Simulation summary

Formula, Space group, Case, Theory, Remark, Result
ZnAg, "P4/nmm, no. 129", -, hybrid DFT (HSE06), "doubtful: the k-mesh, or the interpolation on it, may be too coarse", D(E) averaged from about 0.2 eV below to about 0.2 eV above E_F 0.217 states/eV per atom; ⟨v_F⟩ 13.00 10⁵ m/s
Mg3AgGa2Al3, "P-62m, no. 189", -, DFT-PBEsol, -, D(E) averaged from about 0.2 eV below to about 0.2 eV above E_F 0.339 states/eV per atom
1T-NbTe2, -, -, optB86b-vdW, -, D(E) averaged from about 0.2 eV below to about 0.2 eV above E_F 0.688 states/eV per atom; ⟨v_F⟩ 4.307 10⁵ m/s
ScTiN, "P-6m2, no. 187", in the ScZrN lattice, DFT-PBEsol, -, "D(E) averaged from about 0.2 eV below to about 0.2 eV above E_F 0.654 states/eV per atom; Drude ħω_p (rms average over x, y and z) 1.795 eV; intraband plasma energy for polarisation parallel to the basal plane 1.952 eV; free-carrier plasma energy in the c direction 1.430 eV; direction-averaged resistivity scaling figure of merit (ρ_0λ) 39.38 10⁻¹⁶ Ω m²; in-plane ρ_0 × λ (⊥ c) 37.23 10⁻¹⁶ Ω m²"
AuCu I, -, "-2.4% uniaxial deformation along [001], cell otherwise fixed", N12, -, D(E) averaged from about 0.2 eV below to about 0.2 eV above E_F 0.284 states/eV per atom
Sc2SiAl, "Pmma, no. 51", in the Sc2GaAl lattice, DFT (r2SCAN), -, D(E) averaged from about 0.2 eV below to about 0.2 eV above E_F 0.756 states/eV per atom
La2PtSi3, Imm2, -, hybrid DFT (HSE06), -, D(E) averaged from about 0.2 eV below to about 0.2 eV above E_F 0.348 states/eV per atom
HfTiMnNi, P4mm, -, hybrid DFT (HSE06), -, D(E) averaged from about 0.2 eV below to about 0.2 eV above E_F 0.453 states/eV per atom; ⟨v_F⟩ 4.299 10⁵ m/s